compound; space group; system; functional; remark; result
clean (111) surface of Pt; -; reaction Cu(acac)2 → Cu(acac)* + acac* (dissociative adsorption), 1.07 nm² cell; rev-vdW-DF2//r²SCAN+rVV10; "r2SCAN+rVV10 missed its lab check on barriers; a higher saddle may lie on the way; crowded by its periodic images; its electronic state is in doubt; the saddle covers only a later part of the step"; "energy barrier measured from the adsorbed state 0.52 eV; saddle-point energy relative to the separated reactants -1.74 eV"
oxygen vacancy in amorphous gallium–zinc oxide (Ga:Zn atomic ratio 5:1); -; 32 sampled sites that can trap electrons, Fermi level at the conduction band minimum; HSE; "a learned potential made the glass; not checked against measurements"; proportion of sites with a stable charge of +2 12 %
C(100)-(2×1):H diamond, singly H-terminated dimer atoms; -; "etch step (*C)2CH2 + H(g) → (*C)CH3 + *C• (H• breaking the C-C back bond; once the site has reacted with 1 H2), 1.01 nm² cell"; transition-state theory on RPBE//r²SCAN+rVV10; "r2SCAN+rVV10 missed its lab check on barriers; semilocal DFT tends to lower or remove radicals' barriers"; "common logarithm of the reaction frequency per free site in s⁻¹ at 25 °C, gas supplied at 1 Torr -20.8; common logarithm of the reaction frequency per free site in s⁻¹ at 250 °C, gas supplied at 1 Torr -9.8; common logarithm of the reaction frequency per free site in s⁻¹ at 600 °C, gas supplied at 1 Torr -3.9"
amorphous indium tungsten oxide (In:W = 14:1 in atomic ratio) with interstitial hydrogen; -; 156-atom sample no. 6; HSE; "a learned potential made the glass; not checked against measurements; the RPA puts such levels lower in energy"; "charge transition level ε(+1/-1) below the CBM using the lowest-energy site of each charge state (-1 state restricted to the hydride) -1.26 eV; energy separation E_C − E_T for the +1/-1 transition between the lowest-energy sites of the two charge states -1.00 eV"
bare AlN(10-10); -; "C atom (in CH3; bonded to 3 H, and to Al of the surface) of reacted SiMe3(NHSiMe3) (split into C5H16NSi2 (on Al and N) and CH3 (on Al)), coverage 0.59 per nm²"; r²SCAN+rVV10; other products may be lower; "shortest C–H bond length 1.09 Å; longest C-H bond distance 1.10 Å; distance from adsorbate C to the bonded surface Al atom 1.99 Å; vertical distance above the highest heavy atom of the adsorbate-free surface 2.0 Å"
lanthanum-doped HfO₂ in the polar Pca2_1 phase, La on 6.25% of cation sites with compensating V_O on 1.56% of O sites; -; (001) film at -3% biaxial strain, one quasi-random Hf30La2O63 cell, uniform polarization reversal with oxygen crossing the cation planes, through Pbcm; GGA-PBEsol; "the same calculation in r2SCAN+rVV10 missed its lab check; real films switch at far lower fields"; "E_c,int from the path's maximum slope, forward direction 20.4 MV/cm; homogeneous-switching coercive field from the path's steepest slope, backward 19.1 MV/cm"
Mg₃CdTe₄; P4̄3m; scandium on the cadmium site, an ordered alloy; HSE; -; "d_NN(Sc–Te) at q = 0 2.89 Å; magnitude of the Sc displacement from its lattice site for defect charge 0 0.01 Å"
amorphous HfOF2; -; reaction HfH2* + F* + SiH4(g) → HfH3* + SiH3F(g) at a top Hf atom (originally bonded to 6 F), 1.39 nm² cell; RPBE//r²SCAN+rVV10; "not checked against measurements; one site of one small amorphous model"; ΔE_uptake of the ligand 0.70 eV
the gas-phase ion-pair formation e⁻ + MnCp(CO)(NH3) → MnCp(CO)⁻ + NH3⁺ + e⁻; -; -; r²SCAN-D4//ωB97X-D3(BJ); "not checked against measurements; a ground state's spin is unsure"; thermochemical threshold at 0 K 9.88 eV
gaseous Zr(vinyl)4; -; name: tetravinylzirconium; binary-encounter-Bethe (BEB) theory on Hartree-Fock orbitals with an ωB97M-V threshold; not checked against measurements; "total electron-impact ionization cross section at 10 eV 0.219 Å²; total electron-impact ionization cross section at 12 eV 1.84 Å²"
non-crystalline In-Zn oxide of metal composition In:Zn = 1:5; -; "O atom (bonded to 1 In and 3 Zn; 3.87 Å from the defect) at interstitial H (charge -1; as H on metal; nearest metals Zn at 1.6 Å, Zn at 1.8 Å, Zn at 2.2 Å, Zn at 3.3 Å and Zn at 3.3 Å)"; HSE06 on r²SCAN geometries; "such values missed their lab check; a learned potential made the glass; usually not the lowest form at this charge; includes a lasting rearrangement of the glass"; C_Q(¹⁷O) -2.06 MHz
amorphous HfSiO4; -; reaction Si-O + H2S → Si-SH + H-O of one molecule with one Si-O bond, mean over 3 typical bonds; r²SCAN on r²SCAN+rVV10 geometries; "the same calculation in r2SCAN+rVV10 missed its lab check on reaction energies; a learned potential made the glass; the search is unsure in glasses with a metal"; ΔE_rxn (vs. free molecule + empty glass, negative = favourable) 1.74 eV
non-crystalline Ga-Zn oxide of metal composition Ga:Zn = 1:5; -; "O atom (bonded to 1 Ga and 3 Zn; 3.78 Å from the defect) at interstitial H (charge +1; as a hydroxyl; nearest metals Zn at 2.4 Å, Zn at 2.6 Å, Zn at 3.1 Å, Ga at 3.1 Å and Zn at 3.1 Å)"; r²SCAN; "not checked against measurements; a learned potential made the glass; without the cell's charged background, about 0.2 eV higher per unit of positive charge; with the core hole its sign may differ"; "initial-state O 1s binding energy relative to the average for oxygen in the defect-free film 0.54 eV; initial-state O 1s core-level binding energy shift relative to the same atom in the defect-free structure 0.13 eV"
CoSi2; Fm-3m; Hf migration by the vacancy mechanism, starting from Hf on Co's site and a vacancy of Co, whose lowest pair has Hf moved to Si's site; optB86b-vdW on r²SCAN geometries; "the same calculation in r2SCAN missed its lab check; a structure wasn't relaxed in its final electronic state; an upper bound"; activation energy of diffusion at a fixed vacancy concentration 1.58 eV
titanium diboride; P6/mmm; interstitial nitrogen diffusion, in the fastest direction, along [001], under 1 bar each of NH3 and H2, as if the solution stayed dilute and no compound formed; RPBE + harmonic transition-state theory on rescaled r²SCAN geometries and vibrations; "not checked against measurements; one hop wasn't confirmed by a DFT saddle, so a barrier may be higher; reaching this path from the most stable site may cost more"; "base-10 logarithm of the permeability in atoms per meter per second at 100 °C -54.4; base-10 logarithm of the permeability in atoms per meter per second at 400 °C -19.7; base-10 logarithm of the permeability in atoms per meter per second at 800 °C -3.5"
HfZrO4; Pc; W on Hf's site next to interstitial H, polar orthorhombic phase, Hf and Zr in alternate (001) planes, charge 0, spin 1/2, about C1 symmetry, nucleus: O with 1 W at 2.12 Å, 2 Zr at 2.16 to 2.30 Å and 1 Hf at 2.26 Å, 2.12 Å from the atom with the most spin; HSE; -; "¹⁷O principal hyperfine coupling constant (smallest in magnitude) 4.56 MHz; ¹⁷O A-tensor eigenvalue of intermediate magnitude -7.10 MHz; ¹⁷O HFC principal value A_ii (greatest in magnitude) 7.15 MHz; core contribution to the ¹⁷O Fermi contact term 1.69 MHz"